DFT results

Mg3Y3AgZn2 (P31m) was studied in BEEF-vdW, where its electronic DOS in a window of about ±0.4 eV centered on the Fermi energy equals 0.874 states/eV per atom.
Within LDA (VWN), SrCaCuSb (I-4m2) (remark: doubtful: it includes the strain energy of another functional's geometry) is found to have a mixing energy relative to Sr2CuSb and Ca2CuSb in the Fm-3m structure of 14.95 meV/atom.
A neutral vacant Ni site (VNi) in Pd3NiSi4 (Pm) (32-atom cell, from the pure elements) was studied in r2SCAN, where its E_f equals 1.84 eV.
Within PBEsol, a Se atom occupying a B lattice site (SeB) (site 4 of 4) in W3CrB4 (P1) (1 in 16) is found to have a substitution energy of 4.67 eV.